h-BN [P63/mmc], +0.8% uniaxial strain along [1-100]; GFN1-xTB (tight binding); electron effective mass: 0.72 m_e
SnS, freestanding sheet, -0.75% equibiaxial in-plane strain; DFT-r2SCAN (remark: doubtful: it relaxed to a cell whose proportions differ from the given one's by over 8%); electron effective mass: 0.25 m_e
NaMgF₃ [Pm3̄m]; PBE+D3(BJ); electron effective mass: 0.55 m_e
TiWO₅ [I4mm], with the lattice vectors of SnWO₅; DFT-PBEsol (remark: doubtful); electron effective mass: 0.39 m_e
InAl₂PAs₂ [I4̄m2], under 1 GPa pressure; PW91; electron effective mass: 0.10 m_e
orthorhombic tridymite (SiO₂) [C222₁], (100) plane strained biaxially by +1%; DFT-PBE; electron effective mass: 0.56 m_e [measured: SiO2 (amorphous): electron mass = 0.5 m_e (film, tunnelling effective mass, thermally grown thin oxide, Fowler-Nordheim tunnelling)]
Li₂TaVO₆ [R3]; optB88-vdW (remark: doubtful); electron effective mass: 2.42 m_e
ordered W₀.₅Mo₀.₅S₀.₇₅Se₁.₂₅ [P3m1]; GFN1-xTB (tight binding); electron effective mass: 0.95 m_e
ordered MoS₀.₇₅Se₁.₂₅ [Pm], ε_[100] = +1%, uniaxial; GFN1-xTB (tight binding) (remark: doubtful: it relaxed to a cell whose proportions differ from the given one's by over 8%); electron effective mass: 0.88 m_e
ordered Cd₀.₇₅Zn₀.₂₅S₀.₅Se₀.₅ [Pm]; DFT-PBEsol; electron effective mass: 0.09 m_e
In₂Ga₃AlN₆ [P3m1]; DFT-r2SCAN; electron effective mass: 0.15 m_e
Zn5S3SeTe [C222]; DFT-PBEsol; electron effective mass: 0.13 m_e
YSc2GaN4 [P4/mmm], +1.5% biaxial strain in the (001) plane; DFT-PBE; electron effective mass: 0.25 m_e
Fe₂Si₃ [P4̄c2]; DFT-PBEsol (remark: doubtful: the gap is so narrow that the bands may be inverted); electron effective mass: 2.02 m_e
ordered Mg₀.₅Cd₀.₅PbO₂ [Pm]; DFT-PBE; electron effective mass: 0.61 m_e
24R-SiC [R3m], +1.5% uniaxial strain along [11-20], other dimensions held; GFN1-xTB (tight binding); electron effective mass: 0.59 m_e [measured: unstrained SiC (α, wurtzite, P63mc): electron mass = 0.6 m_e]